According to r2SCAN+rVV10, the band of the rock of CH3 bonded to N (the 2nd highest in wavenumber of 4 such; one mode per cell) at the reacting site after the step Hf-O-H* + SiH(NMe2)3 → Hf-O-SiH(NMe2)2* + HNMe2 (earlier: HfCl4 binds at O-H and loses Cl as HCl, then H2O replaces the grafted group's Cl with OH, releasing HCl (three times)) on α-cristobalite SiO2(101) surface with 4.9 single silanol groups per nm² (1.6 nm² surface cell) (remark: such values missed their lab check in r2SCAN+rVV10; the product may have lower forms) has an ω_harm of 1269 cm^-1.